Simulation summary

Compound; System; Theory; Remark; Core-level Pt 4f7/2 binding energy (from the Fermi level, calibrated to one measured line) [eV]; Core-level Pt 4f7/2 binding-energy shift (relative to the substrate's own line) [eV]; Initial-state part of the Pt 4f7/2 shift (relative to the substrate's own line) [eV]; Final-state (screening) part of the Pt 4f7/2 shift (relative to the substrate's own line) [eV]
bare Pt(111) surface; "surface Pt atom (bonded to 9 Pt, and to Ru of the adsorbate; level with the adsorbate-free surface's top heavy atom; one of 2 alike) beside the adsorbed product of the step RuCp2 → Ru(C5H5)* + C5H5*, coverage 0.94 per nm²"; r²SCAN ΔSCF on r²SCAN+rVV10 geometries; "its lab check passed, but had no case like this; the program warned about the relaxation's electronic state; the product may have lower forms"; 71.35; 0.29; 0.15; 0.14